DFT results

Task: estimate the r2SCAN result for Cl substituting for Co at the Σ9 (221)[1-10] symmetric tilt grain boundary in fluorite CoSi2 (solute swapped for a Co atom 1.4 Å from the plane of the boundary, one per 1.27 nm² of boundary area) (remark: not checked against measurements).
Answer: ΔE_seg from a substitutional site in bulk CoSi2 (negative = attractive) 0.33 eV